DFT results

DFT-LDA predicts that Al incorporated on the Zn sublattice (Al_Zn) in AsLi4P3Zn4 (P-43m) (substitution level 1/8) has a length of lattice vector a of 5.667 angstrom, a ⟨d⟩ from the doped site to its 10 NNs of 2.707 angstrom and an atomic volume change ΔΩ/Ω_0 of 0.600 %.
DFT (PBE) gives Hg incorporated on the In sublattice (Hg_In) in AsGaInN (R3m) (substitution level 1/7) a length of lattice vector a of 3.794 angstrom, a unit cell dimension c of 18.94 angstrom, a ⟨d⟩ from the doped site to its 3 NNs of 2.455 angstrom and an atomic volume change ΔΩ/Ω_0 of 0.216 %.
DFT (PBE) predicts that a (010)-oriented surface of iridium platinum germanide IrPtGe2 (Pmc2_1) (slab thickness = 6.3 Å) has a density of states within about 0.2 eV of the Fermi energy of 0.416 states/eV per atom.
DFT (PBEsol) gives Ag incorporated on the Pt sublattice (Ag_Pt) in intermetallic PtInAl (I-4m2) (doped with 25% silver and biaxially strained by +3.6% in the (001) plane) a length of lattice vector a of 4.510 angstrom, a unit cell dimension c of 5.967 angstrom, a ⟨d⟩ from the doped site to its 8 NNs of 2.777 angstrom and an atomic volume change ΔΩ/Ω_0 of 1.093 %.
HSE06@PBE predicts that the (010) surface of Al3PAsSb (Cm) (6.1 Å film) has a conduction band minimum below the vacuum level of 4.9 eV.
DFT (PBEsol) gives a (100)-oriented surface of Al4F3N3 (C2) (slab thickness = 4.1 Å) an avg. NN distance r_NN of 1.864 angstrom, a geometric slab thickness excluding atomic radii of 3.105 angstrom and a minimum interatomic distance of 1.819 angstrom.
DFT (PBEsol) predicts that the neutral In self-interstitial (In_i) in wurtzite indium(III) nitride (P6_3mc) (36-atom simulation cell, In-rich chemical potentials) has a formation enthalpy of 5.4 eV.
DFT-LDA predicts that a (0001)-oriented surface of rhombohedral antimony (R-3m) (slab thickness = 14.7 Å) (remark: doubtful: it includes the strain energy of another functional's geometry) has a γ_surf of 0.3 J m⁻².
DFT (r2SCAN) gives Si3Sn2C (P321) a m_e* of 0.40 m_0.
hybrid DFT (HSE06) predicts that a sheet of BiFS2Sr has a conduction band minimum below the vacuum level of 4.2 eV.
DFT (PBE) gives CaMg7Si4 (P-43m) a bulk modulus B of 51 GPa.
BLYP gives a neutral vacant P site (Va_P) in cubic zirconium monophosphide (32-atom simulation cell, P-rich chemical potentials) (remark: doubtful: it includes the strain energy of another functional's geometry) a formation enthalpy of 2.3 eV.
DFT-LDA predicts that a neutral Al vacancy in Sc2InAlO6 (R3) (40-atom cell) has a M_tot per cell of 3 μ_B and a highest spin moment of any atom of 0.453 μ_B.
DFT (PBE) gives the zirconium aluminum boride ZrAlB4 (Pmmm) a length of lattice vector a of 3.112 angstrom, a lattice parameter b of 3.424 angstrom and a unit cell dimension c of 5.321 angstrom.
SCAN gives a sheet of Ga2SeTe (P6_3mc) (2-layer) (remark: doubtful) a m_e* of 0.16 m_0.
PBEsol+D3(BJ) predicts that a (11-20)-oriented surface of BInP2 (R3m) (slab thickness = 7.3 Å) has a conduction band minimum below the vacuum level of 4.3 eV.